Calculated properties

Crystal	Symmetry	System	Functional	μe (AMSET, 900 K, second-best axis) [cm² V⁻¹ s⁻¹]	Relative contribution of polar optical phonons to electron scattering in the pure crystal at 900 K [%]	Fröhlich scattering rate for electrons in the pristine material at 900 K [per ps]	μn from AMSET at 900 K and 10¹⁹ electrons/cm³ [cm² V⁻¹ s⁻¹]	σ (AMSET, ne = 10¹⁹ cm⁻³, T = 900 K) [S/cm]	Maximum n-type power factor along the best axis at 900 K (AMSET) [μW/(cm K²)]
lanthanum(III) molybdate (La2Mo3O12)	#15	temperature: 900, carriers: electrons, doping: 19	r²SCAN+U	0.0	98	1594.6	0.0	0.00	0.8